Calculated properties

## zinc-blende AlP (space group F-43m, no. 216), (110) face, 9.6 Å film
PBE results
remark: doubtful: it includes the strain energy of another functional's geometry
surface energy σ: 0.91 J m⁻²